Computed values

Q: What does PBE0-D3(BJ)//ωB97X-D3(BJ) give for the gas-phase dissociative ionization e⁻ + CoCp(C4H6) → CoCp⁺ + 1,3-C4H6 + 2 e⁻ (ligand: butadiene) (remark: not checked against measurements)?
A: The thermochemical threshold energy at 0 K is 8.96 eV.

Task: estimate the PBE0-D3(BJ)//ωB97X-D3(BJ) result for the gas-phase dissociative ionization e⁻ + Y(NH2)(OiPr)2 → Y(NH2)(OiPr) + OiPr⁺ (rearranged) + 2 e⁻ (remark: not checked against measurements).
Answer: thermochemical threshold energy at 0 K 10.32 eV

Task: estimate the r2SCAN-D4//ωB97X-D3(BJ) result for the gas-phase dissociative electron attachment e⁻ + Zr(tBu)(OMe)3 → Zr(tBu)(OMe)2 + OCH3⁻ (remark: not checked against measurements).
Answer: thermochemical threshold energy at 0 K 3.40 eV

Task: estimate the ωB97M-V//ωB97X-D3(BJ) result for the gas-phase dissociative electron attachment e⁻ + CoH(iPr-amd) → CoH⁻ + iPr-amd (iPr-amd: N,N'-diisopropylacetamidinato) (remark: not checked against measurements; a ground state's spin is unsure).
Answer: thermochemical threshold energy at 0 K 3.03 eV

Task: estimate the PBE0-D3(BJ)//ωB97X-D3(BJ) result for the NbCl$_{4}$⁻ + CF$_{3}$ channel of dissociative attachment to Nb(CF$_{3}$)Cl$_{4}$ in the gas phase (remark: not checked against measurements).
Answer: thermochemical threshold energy at 0 K -1.21 eV

Task: estimate the CCSD(T)//ωB97X-D3(BJ) result for the gas-phase ion-pair formation e⁻ + InMe3(SMe2) → InMe2(SMe2)⁺ + CH3⁻ + e⁻ (remark: not checked against measurements).
Answer: thermochemical threshold energy at 0 K 7.83 eV

Task: estimate the PBE0-D3(BJ)//ωB97X-D3(BJ) result for dissociative electron attachment to gas-phase Pt(CO)$_{2}$(THF) yielding Pt(CO)$_{2}$⁻ and tetrahydrofuran (thf: tetrahydrofuran) (remark: not checked against measurements).
Answer: thermochemical threshold energy at 0 K -0.75 eV

Task: estimate the B2GP-PLYP-D3(BJ)//ωB97X-D3(BJ) result for the gas-phase dissociative electron attachment e⁻ + Mg(OH)(acac) → Mg(acac)⁻ + OH (acac: acetylacetonato) (remark: not checked against measurements).
Answer: thermochemical threshold energy at 0 K 4.39 eV

Task: estimate the PBE0-D3(BJ)//ωB97X-D3(BJ) result for the gas-phase dissociative electron attachment e⁻ + Nb(tBu)Cl4 → NbCl4 + tBu⁻ (remark: not checked against measurements).
Answer: thermochemical threshold energy at 0 K 1.34 eV

Task: estimate the ωB97M-V//ωB97X-D3(BJ) result for Cl⁻ production by DEA to gas-phase MoCl$_{5}$(NiPr$_{2}$) with MoCl$_{4}$(NiPr$_{2}$) as the neutral fragment (remark: not checked against measurements; spin-contaminated).
Answer: thermochemical threshold energy at 0 K -2.69 eV

Task: estimate the PBE0-D3(BJ)//ωB97X-D3(BJ) result for the gas-phase reaction TiCl$_{3}$(hmds) + e⁻ → TiCl$_{3}$ + hmds⁻ (hmds: bis(trimethylsilyl)amido) (remark: not checked against measurements).
Answer: thermochemical threshold energy at 0 K 1.24 eV

Task: estimate the CCSD(T)//ωB97X-D3(BJ) result for the gas-phase dissociative electron attachment e⁻ + InCl2(NEtMe) → InCl(NEtMe) + Cl⁻ (remark: not checked against measurements).
Answer: thermochemical threshold energy at 0 K 0.23 eV

Task: estimate the r2SCAN-D4//ωB97X-D3(BJ) result for the gas-phase dissociative ionization e⁻ + CoH(cod) → CoH + cod⁺ + 2 e⁻ (cod: 1,5-cyclooctadiene) (remark: not checked against measurements; a ground state's spin is unsure).
Answer: thermochemical threshold energy at 0 K 10.31 eV

Q: What does ωB97M-V//ωB97X-D3(BJ) give for the gas-phase ion-pair formation e⁻ + W(CO)4(PMe3) → W(CO)3(PMe3)⁻ + CO⁺ + e⁻ (remark: not checked against measurements)?
A: The thermochemical threshold energy at 0 K is 14.88 eV.

Q: What does ωB97M-V//ωB97X-D3(BJ) give for the gas-phase dissociative electron attachment e⁻ + PtHMe(cod) → PtH(cod) + CH3⁻ (cod: 1,5-cyclooctadiene) (remark: not checked against measurements)?
A: The thermochemical threshold energy at 0 K is 3.03 eV.

Task: estimate the B2GP-PLYP-D3(BJ)//ωB97X-D3(BJ) result for the gas-phase dissociative electron attachment e⁻ + Co(acac)(C2H4) → Co(acac)⁻ + C2H4 (acac: acetylacetonato) (remark: not checked against measurements; spin-contaminated).
Answer: thermochemical threshold energy at 0 K 1.16 eV